Computed values

PBE0 predicts that a pair made of C replacing O and a F interstitial in baddeleyite-type HfO2 (remark: C_O–F_i(+1) can rearrange into a lower defect; C_O–F_i can rearrange into a lower defect) has a (0/+) charge transition level above the VBM of 3.59 eV. r²SCAN+rVV10 predicts that the (0 0 1) facet of tetragonal Cu2GaInTe4 [I-4] (terminated by half a layer of CuIn over 2 Te, from the bulk band edges) has an ionisation energy of 4.57 eV. DFT-HSE06 predicts that the (110) surface of rock-salt RbF [Fm-3m] (ending in RbF over RbF, from the bulk band edges) has an ionisation energy of 7.28 eV. DFT-HSE06 predicts that a pair made of B replacing Si and the N vacancy in orthorhombic N2OSi2 [Cmc2_1] (remark: B_Si–v_N can rearrange into a lower defect; v_N can rearrange into a lower defect) has a pairing energy (isolated defects minus complex) for n-type limit, E_F = E_c of -1.40 eV. RPA+ on HSE06's orbitals predicts that Ag(i) diffusion in β-Ga2O3 (q = +1) (remark: this method missed its lab check) has a migration energy E_m parallel to [0 1 0] of 0.06 eV. DFT-HSE06 predicts that Cu replacing C in 4H-CSi (Wyckoff position 2a (0, 0, 0.19)) (remark: further charges may be stable) has a (2+/3+) charge transition level above the VBM of 1.29 eV, a (2+/3+) charge transition level below the CBM of 1.85 eV, a (+/2+) charge transition level above the VBM of 1.30 eV, a (+/2+) charge transition level below the CBM of 1.84 eV, a (0/+) charge transition level above the VBM of 1.82 eV and a (0/+) charge transition level below the CBM of 1.33 eV. r²SCAN with HSE06 band edges gives the Na vacancy in hexagonal H3NNaO3P [P6_3] (chemical potentials set by the host's decomposition products) (remark: further charges may be stable) a formation energy with the Fermi level at midgap of 0.87 eV. r²SCAN with HSE06 band edges gives Co on Sc's site in Sc4C3 [I-43d] (remark: further charges may be stable) a zero-phonon line energy E_ZPL for capture of an electron by the defect with charge -1 of 0.64 eV, a structural relaxation energy after a defect of charge -1 captures an electron of 0.16 eV, a mean phonon energy E_ph for capture of an electron by the -1 charge state of 48 meV, a lower bound on the electron–phonon coupling strength (Huang–Rhys S) for electron capture at defect charge -1 of 3.3, a classical ΔE_b for nonradiative electron capture at charge -1 of 0.38 eV and a peak photon energy emitted if electron capture by the -1 charge state is radiative of 0.49 eV. DFT-r2SCAN gives the (0 1 1) facet of orthorhombic B4V3 [Immm] (terminated by half a layer of V over V and B) an outward relaxation of surface V atoms relative to the slab center of -0.20 angstrom. r²SCAN+rVV10 gives TlCaTeI [R3m] an energy cost of exfoliation per unit area (ΔE_exf) of 20.6 meV/Å², an E_exfoliation of 91 meV/atom, an E_exf (lower-energy stacking) of 21.5 meV/Å² and a ΔV_vac across the monolayer of 1.60 eV. DFT-r2SCAN predicts that the (0 1 0) facet of orthorhombic AuO6Pt2Zn [Cmmm] (terminated by half a layer of ZnAu over 2 O) has a surface energy per unit area of 1.29 J/m^2. DFT-HSE06 gives the (1 0 0) facet of orthorhombic Al4O7Sn [Pmn2_1] (terminated by SnO over AlO, from the bulk band edges) an EA of 1.86 eV.